DFT results

When NiFe2W (space group P4/mmm, #123) (at 7.5 GPa) is calculated with TASK, the density of states within about 0.2 eV of the Fermi energy is 0.567 states/eV per atom, the avg. Fermi velocity vF is 3.597 10⁵ m/s, the spin polarisation of the electronic states near the Fermi level is -15.84 % and the maximum site-projected spin moment is 1.943 Bohr magnetons.
When shandite-type In2Ni3Se2 ((11-20) biaxial strain, ε = -2.25%) is calculated with DFT (PBEsol) (remark: without LO-TO splitting), the ω_max(Γ) is 349 cm^-1.